{"formula": "V2NbMoTe8", "sg": "Pmm2, No. 25", "case": "neutral point defect v_V (site 2 of 2), 24-atom simulation cell, with respect to the elemental phases", "xc": "r2SCAN meta-GGA", "remark": "doubtful: it includes the strain energy of another functional's geometry", "E_form [eV]": 2.7}
{"formula": "ScMnNi3Cu3", "sg": "R3, No. 146", "xc": "GGA-PBEsol", "mean atomic volume [Å^3/atom]": 12}
{"formula": "GaAl3B2P6", "sg": "C2", "case": "Te substituting for P (next to 2 Al and 2 B), 1 in 18", "xc": "SevenNet-l3i5 (machine-learned potential)", "substitution energy E_sub [eV]": 0.9}
{"formula": "TiMoC2", "sg": "R3m, No. 160", "case": "point defect Si_C (site 2 of 2), Si doping level: 7.14%", "xc": "vdW-DF-C09", "DOS within ~0.4 eV of EF [states/eV per atom]": 0.147}
{"formula": "Ni6AgBi", "sg": "P4/mmm, No. 123", "xc": "GGA-PBEsol", "elastic modulus C13 [GPa]": 144.4, "elastic modulus C33 [GPa]": 231.8, "elastic modulus C44 [GPa]": 81.74, "max. Γ phonon freq. (computed cell) [cm⁻¹]": 249.9, "maximum local spin moment [Bohr magnetons]": 0.221, "VRH Poisson's ratio": 0.346}
{"formula": "Cu3Si", "sg": "C2/m", "xc": "HSE12s", "DOS within ~0.4 eV of EF [states/eV per atom]": 0.252}
{"formula": "LiNbO3-type ZnTiO3", "sg": "R3c, No. 161", "case": "point defect Sn_Ti, substitution level 1/8", "xc": "HSE06 hybrid DFT", "lattice parameter a [Å]": 5.105, "unit cell dimension c [Å]": 13.77, "average distance from the dopant site to its 3 nearest neighbors [Å]": 2.012, "volume change per atom [%]": 1.248}
{"formula": "(110)-oriented GeTe2 surface", "sg": "I-42d, No. 122", "case": "film thickness 10.3 Å", "xc": "GGA-PBEsol", "⟨dNN⟩ [Å]": 2.624, "geometric slab thickness excluding atomic radii [Å]": 8.198, "minimum distance between any two atoms [Å]": 2.600}
{"formula": "IrRhCoCu", "sg": "P3m1", "case": "(11-20) surface, 7.9 Å film", "xc": "GGA-PBEsol", "net magnetization [Bohr magnetons per atom]": 0.6}
{"formula": "(110)-oriented Ge3C2 surface", "sg": "Imm2, No. 44", "case": "film thickness 8.1 Å", "xc": "r2SCAN meta-GGA", "calculated electronic band gap [eV]": 0.2}
{"formula": "ZrIr2Ni", "sg": "P4/mmm, No. 123", "case": "point defect Fe_Ni, substitution level 1/8", "xc": "GGA-PBEsol", "remark": "doubtful", "total magnetic moment per cell [Bohr magnetons]": 1.061}
{"formula": "(100)-oriented MgSO4 surface", "sg": "I-4, No. 82", "case": "film thickness 13.1 Å", "xc": "MS-PBEl", "electron affinity [eV]": 2.6}